{"formula": "Pt-Ni-Cu-Ru compound Pt2Ni2Cu3Ru", "sg": "No. 107", "xc": "DFT-PBEsol", "mixing enthalpy with respect to P4mm PtNiCu2 and P4mm PtNiRu2 [meV per atom]": 118.4, "Hill-averaged Poisson ratio": 0.330, "aggregate compressional wave velocity V_P [km s⁻¹]": 5.050, "transverse elastic wave velocity in the polycrystal [km s⁻¹]": 2.547, "elastic-constant Debye temperature T_D [K]": 367.6}